Computed values

[r2SCAN+rVV10] a free-standing (110) film of 8 cation layers cut from polar orthorhombic (Pca21) HfO2, polar axis c, 1×2 cell, bare (remark: not checked against measurements): mean cation Bader charge in cation layer 1 (counted from the surface, mean of both faces) = 2.57 e, mean cation Bader charge in cation layer 2 (counted from the surface, mean of both faces) = 2.65 e, mean cation Bader charge in cation layer 3 (counted from the surface, mean of both faces) = 2.66 e, mean cation Bader charge in cation layer 4 (counted from the surface, mean of both faces) = 2.66 e
[r2SCAN+rVV10] free-standing (010) slab of polar orthorhombic (Pca21) ZrO2 with 6 cation layers, polar axis c, with 2 × (O added as a peroxide) on each face per 27 Å² cell (remark: not checked against measurements): mean cation Bader charge in cation layer 1 (counted from the surface, mean of both faces) = 2.60 e, mean cation Bader charge in cation layer 2 (counted from the surface, mean of both faces) = 2.68 e, mean cation Bader charge in cation layer 3 (counted from the surface, mean of both faces) = 2.68 e
[r2SCAN+rVV10] free-standing (100) slab of tetragonal (P42/nmc) Hf0.5Zr0.5O2 with 7 cation layers, indexed on a 3.6 × 3.6 × 5.2 Å cell, Hf and Zr in alternate planes, bare (remark: not checked against measurements; the film left that phase as it relaxed, and what it became depends on the search): mean cation Bader charge in cation layer 1 (counted from the surface, mean of both faces) = 2.61 e, mean cation Bader charge in cation layer 2 (counted from the surface, mean of both faces) = 2.65 e, mean cation Bader charge in cation layer 3 (counted from the surface, mean of both faces) = 2.66 e, mean cation Bader charge in cation layer 4 (counted from the surface, mean of both faces) = 2.70 e
[r2SCAN+rVV10] freestanding anatase (I41/amd) TiO2 (001) slab with 6 cation layers, in-plane lattice relaxed, with areas as cut, bare (remark: not checked against measurements): mean cation Bader charge in cation layer 1 (counted from the surface, mean of both faces) = 2.31 e, mean cation Bader charge in cation layer 2 (counted from the surface, mean of both faces) = 2.34 e, mean cation Bader charge in cation layer 3 (counted from the surface, mean of both faces) = 2.34 e
[r2SCAN+rVV10] unsupported ultrathin film of rutile-phase SnO2 (P42/mnm) consisting of 5 cation planes parallel to (001), bare (remark: not checked against measurements): mean cation Bader charge in cation layer 1 (counted from the surface, mean of both faces) = 2.34 e, mean cation Bader charge in cation layer 2 (counted from the surface, mean of both faces) = 2.57 e, mean cation Bader charge in cation layer 3 (counted from the surface, mean of both faces) = 2.59 e
[r2SCAN+rVV10] unsupported 10-cation-layer slab model of the (11-20) surface of α-Al2O3 (corundum, R-3c), indexed on a 4.8 × 4.8 × 13.0 Å cell, bare (remark: not checked against measurements): mean cation Bader charge in cation layer 1 (counted from the surface, mean of both faces) = 2.50 e, mean cation Bader charge in cation layer 2 (counted from the surface, mean of both faces) = 2.52 e, mean cation Bader charge in cation layer 3 (counted from the surface, mean of both faces) = 2.52 e, mean cation Bader charge in cation layer 4 (counted from the surface, mean of both faces) = 2.52 e, mean cation Bader charge in cation layer 5 (counted from the surface, mean of both faces) = 2.52 e